DFT results

Y2Sc2Ga3N7 (Imm2) / DFT (r2SCAN) / direction-averaged optical dielectric constant 8.742 / directionally averaged long-wavelength refractive index 2.957